DFT results

DFT-r2SCAN predicts that Ga2B2N3As (Pmm2) (at 2 GPa) has an effective mass of electrons of 0.33 m0. DFT (LDA) predicts that KYSn2O6 (P4/mmm) has an effective mass of electrons of 0.22 m0. vdW-DF-C09 predicts that a sheet of MoSSe has an effective mass of electrons of 0.63 m0. revPBE predicts that ordered Ge0.5Si0.5O2 (No. 9) (under biaxial strain of -1.6% in the (001) plane) has an effective mass of electrons of 0.72 m0. DFT-r2SCAN predicts that Nb1 O10 Ta2 V1 (No. 6) (under biaxial strain of -1% in the (100) plane) has an effective mass of electrons of 2.06 m0. Measurements on SiO2 (amorphous) find an electron mass of 0.5 m_e (film, tunnelling effective mass, thermally grown thin oxide, Fowler-Nordheim tunnelling). PBE+D3(BJ) predicts that ideal β-cristobalite silica has an effective mass of electrons of 1.11 m0. DFT-PBEsol gives Al1 N4 Sc2 Y1 (No. 8) (under biaxial strain of +1.5% in the (100) plane) (remark: doubtful: the gap is so narrow that the bands may be inverted) an effective mass of electrons of 0.26 m0. DFT-PBE predicts that H2 K1 Li1 Te2 (No. 6) (under uniaxial strain of -1.6% in the [001] direction) has an effective mass of electrons of 0.54 m0. rSCAN predicts that Ba1 Ca1 Hf2 O6 (No. 225) has an effective mass of electrons of 0.51 m0. DFT-r2SCAN gives ordered Sn0.75Ge0.25O (No. 4) (under biaxial strain of -3% in the (010) plane) an effective mass of electrons of 0.33 m0. DFT (LDA) predicts that Cd3 Ge1 In2 O8 (No. 8) (remark: doubtful: the gap is so narrow that the bands may be inverted) has an effective mass of electrons of 0.13 m0. DFT-PBE predicts that Ge1 N8 Si3 Sn2 (No. 6) ([010]–[100] shear strain: +0.75%) has an effective mass of electrons of 0.32 m0. PBE+D3(BJ) predicts that Li3AgAuCl5 (Imm2) has an effective mass of electrons of 0.57 m0. DFT-r2SCAN predicts that ordered Cr2S1.5Se1.5 (No. 146) (+1.6% [0001] uniaxial strain, lateral dimensions fixed) (remark: doubtful) has an effective mass of electrons of 0.36 m0. DFT-PBEsol predicts that Ge1 N8 Si3 Sn1 Zr1 (No. 160) (under uniaxial strain of +2.4% in the [0001] direction) has an effective mass of electrons of 0.17 m0. DFT-r2SCAN gives zinc metasilicate (ZnSiO3) (No. 72) an effective mass of electrons of 0.47 m0.